Computed values

* Sn2Ti5Sb (No. 55), 121Sb Mössbauer spectrum: r2SCAN isomer shift (IS) at the Sb site relative to InSb 1.94 mm/s, quadrupole coupling eQV_zz at the Sb site 7.16 mm/s, principal EFG component V_zz at the Sb site -16.3 ×10²¹ V/m², EFG asymmetry parameter η at the Sb site 0.58